crystal, space group, system, theory, remark, result, observed
NbTeBr₃, No. 13, -, r²SCAN+D3(BJ), -, a 6.668 angstrom; cell parameter along the b axis 7.177 angstrom; c-axis lattice parameter 12.61 angstrom, -
Zr₃Pd₄, No. 148, "In at the Pd position (site 2 of 3), 1 in 16", MACE-MPA-0 (machine-learned potential), -, substitutional energy 0.69 eV, -
WTe2, Pmn21, -, vdW-DF2, doubtful: it includes the strain energy of another functional's geometry, formation energy 0.26 eV/atom, "formation enthalpy -38 kJ/mol (single crystal, 298.15 K, fluorine combustion calorimetry)"
Sr₄PdZn₃, No. 25, -, GGA-PBEsol, -, D(E) averaged from about 0.4 eV below to about 0.4 eV above EF 0.684 states/eV per atom, -
La2MoO6, P21/c, "Cr substituting for Mo, 1 in 4", HSE, -, substitutional energy 3.77 eV, -
Cu₆SnO₈, No. 225, "neutral O vacancy, 30-atom cell, from the pure elements", PBEsol+D3(BJ), doubtful: it includes the strain energy of another functional's geometry, energy of formation 2.45 eV, -
InAl3As2Sb2, Cmm2, -, GGA-PBEsol, -, compression modulus 58 GPa, -
TiAg₂Al, No. 123, "(110) slab, 4.2 Å film", r²SCAN, -, electron work function 4.28 eV, -
MgCdZnSeS2, C2, -, GGA-PBEsol, -, average high-frequency dielectric constant 5.765; mean long-wavelength refractive index 2.401, -
YBO₂Se, No. 36, "(100) slab, 5.6 Å film", GGA-PBEsol, -, IP 5.19 eV, -
Ba₅P₄, No. 64, "(001) slab, 8.3 Å film", r²SCAN, -, specific surface energy 0.43 J m-2, -
Ba₂ThCu₂Se₅, No. 12, "(010) slab, 4.2 Å film", r²SCAN, -, specific surface energy 0.53 J m-2, -